DFT results

1. Ca4SiN4 (space group P21/c): r²SCAN Si 3p orbital occupancy per atom 1.1, occupied Si 3p band centre relative to the VBM -3.15 eV, N 2p orbital occupancy per atom 4.7, occupied N 2p band centre relative to the VBM -1.52 eV
2. Cu6GaZn5 (space group Cmmm, no. 65): r²SCAN Cu 3d orbital occupancy per atom 9.8, centroid of the occupied Cu 3d PDOS (EF = 0) -3.55 eV, Zn 3d orbital occupancy per atom 10, centroid of the occupied Zn 3d PDOS (EF = 0) -7.83 eV, Ga 4s orbital occupancy per atom 1.4, centroid of the occupied Ga 4s PDOS (EF = 0) -7.40 eV
3. RbLiPaS3 (space group Cmcm): r²SCAN+rVV10 Rb 4p orbital occupancy per atom 6.0, occupied Rb 4p band centre relative to the VBM -11.80 eV, Pa 6d orbital occupancy per atom 2.4, Pa 5f orbital occupancy per atom 1.8, occupied Pa 5f band centre relative to the VBM -1.28 eV, S 3p orbital occupancy per atom 4.7
4. CCoFe2Mg (space group P4/mmm, no. 123): r²SCAN Fe 3d orbital occupancy per atom 6.7, centroid of the occupied Fe 3d PDOS (EF = 0) -2.59 eV, Co 3d orbital occupancy per atom 7.7, centroid of the occupied Co 3d PDOS (EF = 0) -2.59 eV, C 2p orbital occupancy per atom 3.7, centroid of the occupied C 2p PDOS (EF = 0) -5.24 eV
5. FeLa2RhSi2 (space group P-4m2, no. 115): r²SCAN La 5d orbital occupancy per atom 2.3, centroid of the occupied La 5d PDOS (EF = 0) -2.01 eV, La 4f orbital occupancy per atom 0.2, centroid of the occupied La 4f PDOS (EF = 0) -1.79 eV, Fe 3d orbital occupancy per atom 6.8, centroid of the occupied Fe 3d PDOS (EF = 0) -2.19 eV
6. La3PaS7 (space group Cmcm, no. 63): r²SCAN+rVV10 S 3p orbital occupancy per atom 4.6, occupied S 3p band centre relative to the VBM -1.99 eV
7. AuSb2Sr2 (space group C2/m, no. 12): r²SCAN+rVV10 Au 5d orbital occupancy per atom 9.8, centroid of the occupied Au 5d PDOS (EF = 0) -5.39 eV, Sb 5s orbital occupancy per atom 1.8, centroid of the occupied Sb 5s PDOS (EF = 0) -9.65 eV, Sb 5p orbital occupancy per atom 4.4, centroid of the occupied Sb 5p PDOS (EF = 0) -2.70 eV
8. Ca2TiReO6 (space group P21/m): r²SCAN+U Ti 3d orbital occupancy per atom 2.0, occupied Ti 3d band centre relative to the VBM -5.05 eV, Re 5d orbital occupancy per atom 4.6, occupied Re 5d band centre relative to the VBM -3.93 eV, O 2p orbital occupancy per atom 5.1, occupied O 2p band centre relative to the VBM -4.59 eV
9. NPtTa3 (space group P21/m, no. 11): r²SCAN Ta 5d orbital occupancy per atom 3.8, centroid of the occupied Ta 5d PDOS (EF = 0) -2.94 eV, Pt 5d orbital occupancy per atom 8.8, centroid of the occupied Pt 5d PDOS (EF = 0) -4.14 eV, N 2p orbital occupancy per atom 4.1, centroid of the occupied N 2p PDOS (EF = 0) -6.64 eV
10. Na4P4O8N4H4·2H2O (space group C2/c, no. 15): r²SCAN P 3p orbital occupancy per atom 1.3, occupied P 3p band centre relative to the VBM -5.58 eV, O 2p orbital occupancy per atom 5.1, occupied O 2p band centre relative to the VBM -2.65 eV, N 2p orbital occupancy per atom 4.5, occupied N 2p band centre relative to the VBM -4.34 eV
11. Se2Y3 (space group R-3m, no. 166): r²SCAN+rVV10 Y 4d orbital occupancy per atom 2.1, centroid of the occupied Y 4d PDOS (EF = 0) -2.69 eV, Se 4p orbital occupancy per atom 4.6, centroid of the occupied Se 4p PDOS (EF = 0) -5.10 eV
12. CoFe2O6Pa (space group Pc, no. 7): r²SCAN+U Co 3d orbital occupancy per atom 7.2, occupied Co 3d band centre relative to the VBM -3.65 eV, Fe 3d orbital occupancy per atom 5.9, occupied Fe 3d band centre relative to the VBM -5.08 eV, Pa 6d orbital occupancy per atom 1.6, occupied Pa 6d band centre relative to the VBM -5.13 eV
13. CaO6Sr2W (space group I4/m, no. 87): r²SCAN W 5d orbital occupancy per atom 3.0, occupied W 5d band centre relative to the VBM -3.89 eV, O 2p orbital occupancy per atom 5.1, occupied O 2p band centre relative to the VBM -1.76 eV
14. La2Rh2Ga (space group Immm): r²SCAN La 5d orbital occupancy per atom 2.1, centroid of the occupied La 5d PDOS (EF = 0) -2.29 eV, La 4f orbital occupancy per atom 0.2, centroid of the occupied La 4f PDOS (EF = 0) -1.79 eV, Rh 4d orbital occupancy per atom 8.3, centroid of the occupied Rh 4d PDOS (EF = 0) -2.37 eV
15. PdPt2Sn3Y3 (space group P-62m, no. 189): r²SCAN Sn 5s orbital occupancy per atom 1.3, centroid of the occupied Sn 5s PDOS (EF = 0) -7.95 eV, Sn 5p orbital occupancy per atom 2.9, centroid of the occupied Sn 5p PDOS (EF = 0) -3.09 eV
16. orthorhombic-II hafnium dioxide: r²SCAN Hf 5d orbital occupancy per atom 1.7, occupied Hf 5d band centre relative to the VBM -3.61 eV, O 2p orbital occupancy per atom 4.9, occupied O 2p band centre relative to the VBM -2.62 eV
17. Cu2Ti2Zn (space group Cmmm, no. 65): r²SCAN Ti 3d orbital occupancy per atom 3.1, centroid of the occupied Ti 3d PDOS (EF = 0) -1.57 eV, Cu 3d orbital occupancy per atom 9.7, centroid of the occupied Cu 3d PDOS (EF = 0) -3.56 eV, Zn 3d orbital occupancy per atom 9.9, centroid of the occupied Zn 3d PDOS (EF = 0) -7.35 eV
18. Ag2Au2Ba (space group I4/mmm, no. 139): r²SCAN Ba 5p orbital occupancy per atom 6.0, centroid of the occupied Ba 5p PDOS (EF = 0) -13.89 eV, Ag 4d orbital occupancy per atom 9.9, centroid of the occupied Ag 4d PDOS (EF = 0) -4.59 eV, Au 5d orbital occupancy per atom 9.8, centroid of the occupied Au 5d PDOS (EF = 0) -4.51 eV
19. Ru5Ta6W (space group Immm, no. 71): r²SCAN Ta 5d orbital occupancy per atom 3.8, centroid of the occupied Ta 5d PDOS (EF = 0) -3.56 eV, W 5d orbital occupancy per atom 5.2, centroid of the occupied W 5d PDOS (EF = 0) -2.97 eV, Ru 4d orbital occupancy per atom 7.3, centroid of the occupied Ru 4d PDOS (EF = 0) -3.63 eV
20. InSn2Sb (space group I-42d): r²SCAN+rVV10 Sn 5p orbital occupancy per atom 2.5, centroid of the occupied Sn 5p PDOS (EF = 0) -3.00 eV, Sb 5s orbital occupancy per atom 1.6, centroid of the occupied Sb 5s PDOS (EF = 0) -10.05 eV, Sb 5p orbital occupancy per atom 3.3, centroid of the occupied Sb 5p PDOS (EF = 0) -3.38 eV
21. CrPS3Se (space group C2/m, no. 12): r²SCAN+rVV10 Cr 3d orbital occupancy per atom 4.7, occupied Cr 3d band centre relative to the VBM -2.02 eV, P 3p orbital occupancy per atom 2.8, Se 4p orbital occupancy per atom 4.3, occupied Se 4p band centre relative to the VBM -3.01 eV, S 3p orbital occupancy per atom 4.5
22. C7H7ClO2S (space group P21/c, no. 14): r²SCAN+rVV10 C 2p orbital occupancy per atom 2.6, occupied C 2p band centre relative to the VBM -5.47 eV, H 1s orbital occupancy per atom 0.7, occupied H 1s band centre relative to the VBM -6.10 eV, O 2p orbital occupancy per atom 4.3, occupied O 2p band centre relative to the VBM -4.94 eV
23. Ho3In5 (space group Cmcm, no. 63): r²SCAN Ho 5d orbital occupancy per atom 2.2, centroid of the occupied Ho 5d PDOS (EF = 0) -1.91 eV, In 5s orbital occupancy per atom 1.1, centroid of the occupied In 5s PDOS (EF = 0) -5.64 eV, In 5p orbital occupancy per atom 2.1, centroid of the occupied In 5p PDOS (EF = 0) -2.63 eV
24. CaF8Na2Pu (space group I-4m2, no. 119): r²SCAN+U Pu 6d orbital occupancy per atom 1.1, occupied Pu 6d band centre relative to the VBM -3.69 eV, Pu 5f orbital occupancy per atom 4.6, occupied Pu 5f band centre relative to the VBM -1.09 eV, F 2p orbital occupancy per atom 5.6, occupied F 2p band centre relative to the VBM -2.62 eV